Simulation summary

Formula; System; Functional; Remark; ε(+1/-1) − E_VBM, 4H-SiC [eV]; ε(-1/-2) − E_VBM, 4H-SiC [eV]
O dangling bond (backed by one Si) with added F near the interface of SiO2 on the polar faces of 4H-SiC; 3.3 Å into the amorphous SiO2 from interface 1, the Si face, (0001), of 4H-SiC against SiO2; TASK; "one site in one model; a lower structure may be missing; the passivant doesn't stay bonded at the defect; the defect moves or rebonds away from this site; its depth differs with its charge; the same calculation in HSE06 missed its lab check"; 0.72; 2.64